Computed values

## fluorine-terminated m-HfO2(-111) with a F surface density of 18.3 nm⁻², reaction Hf* + 4 F* + HNMe2(g) → Hf vacancy + HfF3(NMe2)(g) + HF(g) at a top Hf atom (originally bonded to already come out onto the surface, 6.3 Å from its site, and has 6 F), 1.31 nm² cell of a rebuilt version of the surface
r2SCAN+rVV10 results
remark: this method missed its lab check on which materials etch; the surface has many rebuilt forms, and lower ones may exist; the surface is metastable, as it has a lower form
overall reaction energy, normalized per atom removed: 3.95 eV

## clean surface of amorphous Al2O3, reaction Al* + 3 HCl(g) + 2 PMe3(g) → Al vacancy holding 3 H + AlCl3(PMe3)2(g) at a top Al atom (originally bonded to 3 O), in-plane supercell area: 1.11 nm2
ωB97M-V//r2SCAN+rVV10 results
remark: not checked against measurements; one patch of a glass that a learned potential made
overall reaction energy, normalized per atom removed: -4.31 eV

## bulk copper (Fm-3m), etch reaction Cu(s) + HCl(g) + pyridine(g) → CuCl(py)(g) + 0.5 H2(g) (py = pyridine)
r2SCAN+rVV10 results
overall reaction energy, normalized per atom removed: 0.18 eV

## HfF4(100), reaction Hf* + 4 F* + 4 Al(CH3)3(g) → Hf vacancy + Hf(CH3)4(g) + 4 AlF(CH3)2(g) at a top Hf atom (originally bonded to 6 F), 1.52 nm² cell
HSE06-D3(BJ)//r2SCAN+rVV10 results
remark: r2SCAN+rVV10 missed its lab check on which materials etch
overall reaction energy, normalized per atom removed: 4.42 eV

## sixfold-coordinated site on GaF3(01-12), reaction Ga* + 3 F* + 3 CH4(g) → Ga vacancy + Ga(CH3)3(g) + 3 HF(g) at a top Ga atom (originally bonded to 6 F), in-plane supercell area: 2.01 nm2
HSE06-D3(BJ)//r2SCAN+rVV10 results
remark: r2SCAN+rVV10 missed its lab check on which materials etch
overall reaction energy, normalized per atom removed: 6.80 eV

## bulk HfF4 (C2/c), etch reaction HfF4(s) + 2 CF3COOH(g) → HfF2(CF3COO)2(g) + 2 HF(g)
r2SCAN+rVV10 results
overall reaction energy, normalized per atom removed: 3.09 eV

## CaF2 (111), reaction Ca* + 2 F* + 2 Sn(acac)2(g) → Ca vacancy + Ca(acac)2(g) + 2 SnF(acac)(g) at a top Ca atom (originally bonded to 7 F), in-plane supercell area: 1.52 nm2
RPBE//r2SCAN+rVV10 results
remark: r2SCAN+rVV10 missed its lab check on which materials etch
overall reaction energy, normalized per atom removed: 2.74 eV

## CoCl2(10-14), reaction Co* + 2 Cl* + HCOOH(g) → Co vacancy + CoCl(HCOO)(g) + HCl(g) at a top Co atom (originally bonded to 5 Cl), 1.49 nm² cell
RPBE//r2SCAN+rVV10 results
remark: r2SCAN+rVV10 missed its lab check on which materials etch
overall reaction energy, normalized per atom removed: 1.28 eV

## bulk LaCl3 (P63/m), etch reaction LaCl3(s) + 3 Hhfac(g) → La(hfac)3(g) + 3 HCl(g)
RPBE//r2SCAN+rVV10 results
remark: only r2SCAN+rVV10 has a lab check's verdict
overall reaction energy, normalized per atom removed: 0.67 eV

## solid InF3 (R-3c), etch reaction InF3(s) + 2 HNMe2(g) → InF(NMe2)2(g) + 2 HF(g)
rev-vdW-DF2//r2SCAN+rVV10 results
remark: only r2SCAN+rVV10 has a lab check's verdict
overall reaction energy, normalized per atom removed: 3.76 eV

## bulk ZrO2 (P21/c), etch reaction ZrO2(s) + 4 Hhfac(g) → Zr(hfac)4(g) + 2 H2O(g)
r2SCAN+rVV10 results
overall reaction energy, normalized per atom removed: -0.75 eV

## NiCl2 (10-14), reaction Ni* + 2 Cl* + CO(g) → Ni vacancy + NiCl2(CO)(g) at a top Ni atom (originally bonded to 5 Cl), in-plane supercell area: 1.44 nm2
r2SCAN+rVV10 results
remark: not checked against measurements; another spin state is close in energy
overall reaction energy, normalized per atom removed: 2.54 eV

## ZnF2 (110), reaction Zn* + 2 F* + 2 HCOOH(g) → Zn vacancy + Zn(HCOO)2(g) + 2 HF(g) at a top Zn atom (originally bonded to 5 F), in-plane supercell area: 1.65 nm2
rev-vdW-DF2//r2SCAN+rVV10 results
remark: r2SCAN+rVV10 missed its lab check on which materials etch
overall reaction energy, normalized per atom removed: 2.75 eV

## ZrF4 (β polymorph), (-111) surface, reaction Zr* + 4 F* + 2 SiCl4(g) → Zr vacancy + ZrF2Cl2(g) + 2 SiFCl3(g) at a top Zr atom (originally bonded to 6 F), in-plane supercell area: 1.80 nm2
r2SCAN+rVV10 results
remark: this method missed its lab check on which materials etch
overall reaction energy, normalized per atom removed: 2.05 eV

## ScF3(100) (5-fold-coordinated site), reaction Sc* + 3 F* + SiCl4(g) → Sc vacancy + ScF2Cl(g) + SiFCl3(g) at a top Sc atom (originally bonded to 5 F), in-plane supercell area: 1.62 nm2
rev-vdW-DF2//r2SCAN+rVV10 results
remark: r2SCAN+rVV10 missed its lab check on which materials etch; the vacancy's form may be peculiar to r2SCAN+rVV10
overall reaction energy, normalized per atom removed: 4.72 eV

## fluorinated In2O3(111) surface of the bixbyite phase at a F coverage of 3.4 nm⁻², reaction In* + 3 F* + H(Me2amd)(g) → In vacancy + InF2(Me2amd)(g) + HF(g) (Me2amd = N,N'-dimethylacetamidinate) at a top In atom (originally bonded to 3 O and 3 F), in-plane supercell area: 1.78 nm2
r2SCAN+rVV10 results
remark: this method missed its lab check on which materials etch
overall reaction energy, normalized per atom removed: 5.88 eV